Task: estimate the r2SCAN result for Ba1 O6 Te1 Ti1 [P312] (remark: signs depend on the cell's orientation).
Answer: e14 0.02 C m⁻² and e22 -0.08 C m⁻²

Q: What does HSE06+SOC give for free carriers (electrons) in Mg2 O3 Sr1 [Immm]?
A: The Seebeck coefficient S at T = 600 K and doping concentration 1e+18 cm⁻³ is -468 μV/K, the Seebeck coefficient S at T = 600 K and doping concentration 1e+19 cm⁻³ is -274 μV/K and the Seebeck coefficient S at T = 600 K and doping concentration 1e+20 cm⁻³ is -108 μV/K.

Q: What does r2SCAN give for BaSi7N10 [Pc]?
A: The maximum longitudinal piezoelectric stress coefficient is 0.27 C m⁻², the largest longitudinal piezoelectric charge coefficient is 1.5 pC/N, the largest piezoelectric shear constant d is 2.3 pC/N, the magnitude of the hydrostatic piezoelectric strain constant is 0.5 pC/N, the largest longitudinal piezoelectric voltage constant is 13.0 mV m/N and the largest squared electromechanical coupling coefficient for thickness vibration is 0.2 %.

Task: estimate the HSE06+SOC result for holes in As3 H5 O10 [P-1] (remark: The holes are so heavy that they may hop rather than move in bands, which the calculation assumes).
Answer: Seebeck coefficient S at room temperature and doping concentration 1e+18 cm⁻³ 754 μV/K, Seebeck coefficient S at room temperature and doping concentration 1e+19 cm⁻³ 556 μV/K, Seebeck coefficient S at room temperature and doping concentration 1e+20 cm⁻³ 358 μV/K and Seebeck coefficient S at room temperature and doping concentration 1e+21 cm⁻³ 162 μV/K

Task: estimate the HSE06+SOC result for free carriers (electrons) in Al1 P1 S4 [I222].
Answer: Seebeck coefficient S at room temperature and doping concentration 1e+18 cm⁻³ -516 μV/K, Seebeck coefficient S at room temperature and doping concentration 1e+19 cm⁻³ -320 μV/K, Seebeck coefficient S at room temperature and doping concentration 1e+20 cm⁻³ -139 μV/K and Seebeck coefficient S at room temperature and doping concentration 1e+21 cm⁻³ -36 μV/K

Task: estimate the r2SCAN result for Ba2PdZrO6 [Fm-3m].
Answer: ΔEf -2.6 eV per atom

Q: What does r2SCAN+SOC give for holes in Mg1 Te2 Zn1 [I-42d]?
A: The Seebeck coefficient S at T = 900 K and doping concentration 1e+18 cm⁻³ is 657 μV/K, the Seebeck coefficient S at T = 900 K and doping concentration 1e+19 cm⁻³ is 459 μV/K, the Seebeck coefficient S at T = 900 K and doping concentration 1e+20 cm⁻³ is 266 μV/K and the Seebeck coefficient S at T = 900 K and doping concentration 1e+21 cm⁻³ is 108 μV/K.

Q: What does r2SCAN give for Hf1 O4 Zr1 [P2_1]?
A: The mean linear CTE at room temperature is 6.8 ×10⁻⁶ K⁻¹, the mean coefficient of linear thermal expansion from 300 to 1000 K is 8.1 ×10⁻⁶ K⁻¹, the fully quasi-harmonic thermal expansion coefficient at room temperature is 7.1 ×10⁻⁶ K⁻¹, the Gruneisen constant at room temperature is 1.53, the thermal pressure coefficient at room temperature is 4.2 MPa/K and the ΔVZP/V_static is 0.64 % of volume.